crystal  symmetry  system  theory  result
Cd3Mg4S4Se3  R3m  +1.2% biaxial strain in the (11-20) plane  DFT (PBEsol)  cell volume per atom 25 Å³ per atom
SnSi5C6  P3m1  +2.4% uniaxial strain along [0001], other dimensions held  GFN1-xTB (tight binding)  calculated smallest direct gap 2.579 eV
Bi2ScSbTe6  -  sheet  r2SCAN meta-GGA  average nearest-neighbor distance ⟨dNN⟩ 2.969 Å; out-of-plane distance between the outermost atoms 7.421 Å; length of lattice vector a 4.305 Å; b 7.545 Å; average distance from the Sc site to its 6 nearest neighbors 2.987 Å
O4 Ti1 V1  I-4m2  biaxial ε∥ = +1%, (110) plane  DFT (PBEsol)  cell volume per atom 11 Å³ per atom